DFT results

Task: estimate the r2SCAN+SOC result for the Va_Se[0] defect in tetragonal Al2CuSe4 (space group P-42m) (28-atom supercell, elemental reference states) (remark: doubtful: it includes the strain energy of another functional's geometry).
Answer: formation energy 1.79 eV

Task: estimate the HSE result for a (110)-cut slab of NiK2O2 (about 11 Å thick, with iron in place of the outermost nickel).
Answer: calculated band gap 2.55 eV

Task: estimate the GGA-PBEsol result for hexagonal SnCa3 (space group P63/mmc).
Answer: density of states within about 0.2 eV of the Fermi level 0.332 states/eV per atom, shear modulus (Hill average) 22.56 GPa, Young's modulus (Hill average) 54.87 GPa, elastic constant C11 56.93 GPa, elastic constant C12 17.92 GPa and elastic constant C13 17.35 GPa

Q: What does r²SCAN give for a (001)-oriented surface of orthorhombic NiTaGe (space group Pnma) (7.1 Å thick film)?
A: The mean distance to the nearest neighbour is 2.448 Å, the distance between the film's outermost nuclei is 5.966 Å and the shortest distance between two atoms is 2.345 Å.

Task: estimate the HSE result for the Sn_La[0] defect (next to 2 La, 2 Pd and 5 Sn) in orthorhombic Sn3PdLa4 (space group Pmm2) (32-atom supercell, elemental reference states) (remark: doubtful: it includes the strain energy of another functional's geometry).
Answer: formation energy 2.23 eV

Q: What does r²SCAN give for a (11-20)-oriented surface of rhombohedral AgPdPtB (space group R3m) (6.1 Å thick film)?
A: The work function is 4.79 eV.

Task: estimate the r²SCAN result for tetragonal Ga3Zr5 (space group I4/mcm).
Answer: volume 20.0 Å³ per atom

Q: What does rev-vdW-DF2 give for trigonal ordered MoSe1.5Te0.5 (space group P3m1)?
A: The lattice constant a is 3.360 Å and the lattice constant c is 13.27 Å.

Task: estimate the PET-MAD-S 1.6+D3(BJ) (machine-learned potential) result for monoclinic GaInAl2Te2Se2 (space group Pm).
Answer: formation energy -0.56 eV per atom

Task: estimate the SevenNet-l3i5 (machine-learned potential) result for the Br_Se defect (site 3 of 4) in trigonal Pb2MgSe3 (space group P-3m1) (1 out of 18).
Answer: substitution energy -0.40 eV

Task: estimate the r2SCAN+D3(BJ)-ATM result for In substituting for Ir in Ca4IrO6 (space group R-3c) (1 in 4) (remark: doubtful: it includes the strain energy of another functional's geometry).
Answer: substitution energy -1.35 eV

Task: estimate the r²SCAN result for Pt substituting for Ni (6-fold site) in Sr2CaNi7B2 (space group C2/m) (1 in 21).
Answer: density of states within about 0.4 eV of the Fermi level 0.347 states/eV per atom

Q: What does r²SCAN give for a (110)-oriented surface of tetragonal Pd5Rh (space group P4/mmm) (7.7 Å thick film)?
A: The work function is 5.10 eV.

Task: estimate the r²SCAN result for monoclinic Cd3BeSeTe3 (space group Cm).
Answer: bulk modulus 45 GPa

Task: estimate the PBEsol+U result for the Va_Ba[0] defect (8-fold site) in tetragonal CrBa3O5 (space group I4/mcm) (36-atom supercell).
Answer: net spin moment of the cell 6 μB and largest spin moment on one atom 1.845 μB

Q: What does N12 give for a (11-20)-oriented surface of hexagonal La2RbCsO4 (space group P-6m2) (9.3 Å thick film)?
A: The electron affinity is 1.19 eV.

Task: estimate the PET-OMAD-S (machine-learned potential) result for Hf3Ti2In (space group Cmmm).
Answer: volume 19.8 Å³ per atom

Q: What does DFT-LDA give for the Sr_i[0] defect in rhombohedral ZnIrSr2 (space group R3m) (28-atom supercell)?
A: The density of states within about 0.4 eV of the Fermi level is 0.622 states/eV per atom.

Task: estimate the SOGGA result for Cd substituting for Mg (next to 12 Mg) in Mg7Sb (space group Fm-3m) (1 in 28).
Answer: substitution energy -0.41 eV

Q: What does mBEEF give for the (100) surface of TiNbSi4 (space group C2/m) (20.4 Å film)?
A: The density of states within about 0.2 eV of the Fermi level is 0.479 states/eV per atom.

Task: estimate the HSE result for Nb4MoCN4 (space group P3m1).
Answer: density of states within about 0.4 eV of the Fermi level 0.115 states/eV per atom

Task: estimate the HSE result for a (10-10)-oriented surface of hexagonal Bi2SnZr6 (space group P-62m) (13.3 Å thick film) (remark: doubtful: it includes the strain energy of another functional's geometry).
Answer: surface energy 1.44 J/m²

Task: estimate the r²SCAN result for a (100)-oriented surface of tetragonal PtCs2H4 (space group P42/mnm) (6.1 Å thick film).
Answer: surface energy 0.18 J/m²

Task: estimate the HSE result for tetragonal AlAg2Ti (space group P4/mmm).
Answer: net magnetic moment 0.37 μB per atom

Q: What does r²SCAN give for a (100)-oriented surface of tetragonal TaHfVO6 (space group P42nm) (9.5 Å thick film)?
A: The largest spin moment on one atom is 1.586 μB.

Task: estimate the r2SCAN+SOC result for the (10-10) surface of MgSc2Hf (space group R-3m) (3.7 Å film) (remark: doubtful: it includes the strain energy of another functional's geometry).
Answer: surface energy 1.30 J/m²

Task: estimate the HSE result for a (110)-oriented surface of tetragonal Rh3Hf2Y (space group P4/mmm) (9.1 Å thick film).
Answer: density of states within about 0.2 eV of the Fermi level 0.493 states/eV per atom

Q: What does PBEsol+DMFT give for the Sb_As defect in trigonal Ni2LaBaAs2 (space group P-3m1) (1 out of 8)?
A: The largest lasting moment of a d shell in the paramagnet is 0.113 μB and the largest instantaneous moment of a d shell is 0.973 μB.

Q: What does GGA-PBEsol give for a (100)-oriented surface of tetragonal GaPdRuHf (space group I-4m2) (10.5 Å thick film)?
A: The surface energy is 2.14 J/m².

Q: What does AM05 give for a neutral Y vacancy in NaYTl2Cl6 (space group R-3) (40-atom cell, from the pure elements) (remark: doubtful: it includes the strain energy of another functional's geometry)?
A: The formation energy is 9.57 eV.

Task: estimate the HSE result for the (100) surface of InGaAs2 (space group P-4m2) (6.2 Å film).
Answer: surface energy 0.62 J/m²

Q: What does HSE give for orthorhombic ZrSe (space group Cmcm)?
A: The volume is 19.6 Å³ per atom.